Calculated properties

When MgZnPb2P4O16 (C2/m, #12) is calculated with SevenNet-0 (machine-learned potential), the atomic volume is 12.7 Å³ per atom.
We ran PET-OMAD-S (machine-learned potential) on In5BAs6 (Pm, #6) (+2% biaxial strain in the (001) plane) and found that its atomic volume is 26.1 Å³ per atom.
We ran MACE-MPA-0 (machine-learned potential) on Fe3Pt2Ni (C2/m) (at 3 GPa) and found that its atomic volume is 13.2 Å³ per atom.
We ran r²SCAN+D3(BJ) on Sc2In4Te3S5 (Pm, #6) and found that its atomic volume is 27.7 Å³ per atom.
We ran vdW-DF3-opt2 on Rb2KCu3Sb2 (R-3m) and found that its atomic volume is 29.2 Å³ per atom.
We ran DFT-PBEsol on Hf4BP3 (Pm-3m, #221) and found that its atomic volume is 16.5 Å³ per atom.
When cubic double perovskite lead indium niobate is calculated with DFT-r2SCAN, the atomic volume is 13.8 Å³ per atom.
When CaNb2O5 (Pmmn, #59) is calculated with DFT-PBEsol, the atomic volume is 13.5 Å³ per atom.
We ran WC on CaMg5Se6 (C2/m, #12) and found that its atomic volume is 21.5 Å³ per atom.
We ran PET-OMat-S (machine-learned potential) on W2Mo2Ni (P1, #1) (+0.75% biaxial strain in the (001) plane) and found that its atomic volume is 15.2 Å³ per atom.
When MgMn4S3Se2 (R3m, #160) is calculated with DFT-PBEsol (remark: not the ground state), the atomic volume is 22.8 Å³ per atom.
We ran DFT-PBEsol on Hf2Pd2GaBi (P-4m2, #115) and found that its atomic volume is 20.3 Å³ per atom.